{"formula": "EuSb2O4I", "sg": "No. 123", "xc": "GGA-PBEsol", "atomic volume [Å3/atom]": 17}
{"formula": "Sc2SnN3", "sg": "Immm", "xc": "r²SCAN+SOC", "density of states within about 0.2 eV of the Fermi energy [states/eV per atom]": 0.216}
{"formula": "CsRbCa2Sb2", "sg": "P4mm", "xc": "BLYP", "atomic volume [Å3/atom]": 45}
{"formula": "Ni10SnGe", "sg": "No. 12", "xc": "r2SCAN meta-GGA", "ΔEf [eV/atom]": -0.1}
{"formula": "PbMgC2O6", "sg": "No. 148", "xc": "HSE06+BSE", "Eb^exc of the direct-exciton ground state [eV]": 1.868, "lowest dipole-allowed exciton energy [eV]": 4.733, "refractive index at 589 nm including excitonic effects": 1.954}
{"formula": "TaMo2", "sg": "No. 65", "xc": "LAK", "density of states within about 0.2 eV of the Fermi energy [states/eV per atom]": 0.462}
{"formula": "Cs2TaOI4Br", "sg": "No. 107", "xc": "HSE06 hybrid DFT", "calculated band gap [eV]": 2.1}
{"formula": "LiBiOSe", "sg": "P4/nmm", "case": "-2.25% biaxial strain in the (001) plane", "xc": "GGA-PBEsol", "strain energy Es [meV atom⁻¹]": 8.768, "mean in-plane stress (negative in compression) [GPa]": -3.687}